Computed values

Formula; Space group; experiment; Functional; Remark; Result
ThMnC; P4_2/mmc, No. 131; -; DFT-r2SCAN; -; "largest site-resolved magnetic moment 2.90 μB; net magnetization 0.00 T; unsigned degree of spin polarisation at EF 0.0 %; E(lowest non-FM order) − E(FM) -124.1 meV per magnetic atom"
K2MnF5; P-1; -; r²SCAN+U+rVV10; the magnetic order is undecided; "largest site-resolved magnetic moment 3.26 μB; net magnetization 0.37 T; E(lowest non-FM order) − E(FM) 0.0 meV per magnetic atom"
manganese monobromide (MnBr); C2/m, No. 12; -; r²SCAN+U+rVV10; -; "largest site-resolved magnetic moment 4.50 μB; net magnetization 0.00 T; E(lowest non-FM order) − E(FM) -188.2 meV per magnetic atom"
KMoF4; P4/mbm, No. 127; -; DFT-r2SCAN; -; "largest site-resolved magnetic moment 1.66 μB; net magnetization 0.00 T; E(lowest non-FM order) − E(FM) -29 meV per magnetic atom"
YNi12; I4/mmm, No. 139; -; DFT-PBE; -; "largest site-resolved magnetic moment 0.52 μB; net magnetization 0.41 T; unsigned degree of spin polarisation at EF 76 %; E(lowest non-FM order) − E(FM) 19 meV per magnetic atom"
SmAg3(PO4)3; Fm-3c, No. 226; -; DFT-r2SCAN; 4f moments left out; "largest site-resolved magnetic moment 0.41 μB; net magnetization 0.00 T; E(lowest non-FM order) − E(FM) -66 meV per magnetic atom"
Li7CuFe2O10; C2/m, No. 12; -; r²SCAN+U; the magnetic order is undecided; "largest site-resolved magnetic moment 2.55 μB; net magnetization 0.14 T; E(lowest non-FM order) − E(FM) -6 meV per magnetic atom"
iron cobaltite (Co2FeO4); Imma, No. 74; Co2FeO4 (spinel, Fd-3m): saturation moment per atom 0.143 μB; DFT-r2SCAN; -; "largest site-resolved magnetic moment 3.52 μB; net magnetization 0.34 T; E(lowest non-FM order) − E(FM) -197 meV per magnetic atom"
CuWCl6; R3, No. 146; -; r²SCAN+rVV10; -; "largest site-resolved magnetic moment 0.61 μB; net magnetization 0.06 T; E(lowest non-FM order) − E(FM) 12 meV per magnetic atom"
iron antimonate (FeSbO4); I4_1md, No. 109; -; DFT-r2SCAN; -; "largest site-resolved magnetic moment 3.88 μB; net magnetization 0.00 T; E(lowest non-FM order) − E(FM) -149 meV per magnetic atom"
CrHfTaO6; P312; -; DFT-PBE; -; "largest site-resolved magnetic moment 2.32 μB; net magnetization 0.00 T; E(lowest non-FM order) − E(FM) -4 meV per magnetic atom"
K4NiP2; R-3m; -; r²SCAN+rVV10; -; "largest site-resolved magnetic moment 1.03 μB; net magnetization 0.00 T; E(lowest non-FM order) − E(FM) -23 meV per magnetic atom"
Ni6MnO7; R-3m, No. 166; -; r²SCAN+U; -; "largest site-resolved magnetic moment 4.18 μB; net magnetization 0.00 T; E(lowest non-FM order) − E(FM) -106 meV per magnetic atom"
Cs4Fe2O3Te2; P-3m1, No. 164; -; DFT-HSE06; -; "largest site-resolved magnetic moment 3.62 μB; net magnetization 0.00 T; E(lowest non-FM order) − E(FM) -319 meV per magnetic atom"
Rb2HgPdF6; P21/c; -; DFT-r2SCAN; -; "largest site-resolved magnetic moment 1.33 μB; net magnetization 0.00 T; E(lowest non-FM order) − E(FM) -52 meV per magnetic atom"
NiMnS2; Cm, No. 8; -; DFT-HSE06; -; "largest site-resolved magnetic moment 4.22 μB; net magnetization 0.00 T"